DFT results

[RPBE on rescaled rev-vdW-DF2 geometries] atomic fluorine incorporated interstitially just below the (110)-oriented W surface, F coverage 10.5 atoms/nm² (6 per cell), most weakly bound atom at its most stable subsurface site within 2.15 Å of the surface, the rest staying adsorbed (remark: the same calculation in rev-vdW-DF2 missed its lab check on pure metals): energy relative to F on the surface = 5.20 eV
[r2SCAN+rVV10 on rescaled rev-vdW-DF2 geometries] subsurface interstitial F under the Si-terminated PtSi(011) surface, axes b < a < c, the most weakly bound atom of an adsorbed layer of 5.1 F atoms/nm² (4 per cell), with the others left on the surface, most stable site 2.37 to 4.73 Å deep (remark: the same calculation in rev-vdW-DF2 missed its lab check on pure metals): energy relative to F on the surface = 4.05 eV
[rev-vdW-DF2] subsurface interstitial F under the Pd(111) surface, the most weakly bound atom of an adsorbed layer of 5.0 F atoms/nm² (3 per cell), with the others left on the surface, most stable site 2.15 to 4.3 Å deep (remark: this method missed its lab check on pure metals; a host atom moved far off its site): energy relative to F on the surface = 2.57 eV
[r2SCAN+rVV10 on rescaled rev-vdW-DF2 geometries] atomic fluorine incorporated interstitially just below the (111)-oriented Mo surface, F coverage 5.8 atoms/nm² (3 per cell), most weakly bound atom at its most stable subsurface site within 2.15 Å of the surface, the rest staying adsorbed (remark: the same calculation in rev-vdW-DF2 missed its lab check on pure metals; reference state: metastable, as a structure with another adatom moved lies lower): energy relative to F on the surface = 5.57 eV